Computed values

HSE06 on r2SCAN geometries gives an In atom (bonded to 5 O; to 6 O without the defect; 2.04 Å from the defect) at an O vacancy (charge +2; the missing O was bonded to 2 In, 1 Ga and 1 Zn; nearest metals In at 2.0 Å, Zn at 2.3 Å, Ga at 2.3 Å, In at 2.7 Å and In at 3.4 Å) in a-InGaZnO (In:Ga:Zn = 4:2:3) (remark: such values missed their lab check, which had only other elements; a learned potential made the glass; the structure isn't a minimum in HSE06) a ¹¹⁵In nuclear quadrupole coupling constant (C_Q) of 293 MHz.
r2SCAN-D4//ωB97X-D3(BJ) predicts that the gas-phase dissociative electron attachment e⁻ + AuMe2(PMe3) → AuMe(PMe3) + CH3⁻ (remark: not checked against measurements) has a thermochemical threshold E_th(0 K) of 0.37 eV.
ωB97M-V//ωB97X-D3(BJ) gives the removal of one chlorine atom from an isolated CuHCl molecule to leave CuH (remark: not checked against measurements; the double hybrid and the other functionals disagree) a bond strength (BDE, 0 K) of 2.50 eV.
r2SCAN gives an extra Mg atom in amorphous SiO2 (charge +1, mean over cells' lowest sites) (remark: a learned potential made the glass) a net atomic charge of Mg from Bader analysis of 1.77 e and a total spin moment of the cell of 1 μ_B.